Computed values

formula; symmetry; functional; bulk modulus [GPa]
rhombohedral As2SSe2; R-3m, rhombohedral; rVV10; 43
PbGe2Si5; I-42m; AM05; 73
monoclinic BaSnPbO3; Cc, monoclinic; DFT (PBEsol); 34
orthorhombic WMoRuNi; Pmmm, orthorhombic; DFT (PBEsol); 297
tetragonal RuCu4; I4/mmm, tetragonal; DFT (PBEsol); 196
ReOs7; P-6m2; DFT (PBEsol); 440
Sr2CuO2Cl; R-3m; r2SCAN meta-GGA; 56
tetragonal LiCuGa2Se4; I-4, tetragonal; vdW-DF; 38